When an O atom (neighbours Ga at 1.83 Å (which has 4 O), In at 2.20 Å (5 O), In at 2.26 Å (7 O), In at 2.41 Å (5 O); 3.68 Å from the defect) at an O vacancy holding one H (charge 0; as H on metal; the missing O was bonded to 1 In, 1 Ga and 2 Zn; nearest metals Zn at 1.7 Å, In at 2.1 Å, Ga at 2.3 Å, Zn at 2.4 Å and In at 3.4 Å) in amorphous InGaZnO4 quenched at 270 K/ps is calculated with LAK on r²SCAN geometries (remark: not checked against measurements; a learned potential made the glass; it may ionize in a larger cell; this form is never the stable one in HSE06), the oxygen-17 isotropic hyperfine coupling (HFC) is -64.8 MHz, the principal ¹⁷O HFCC (smallest in magnitude) is -55.3 MHz, the ¹⁷O hyperfine coupling A_yy (intermediate-magnitude principal value) is -55.6 MHz and the principal ¹⁷O HFCC (largest in magnitude) is -83.4 MHz.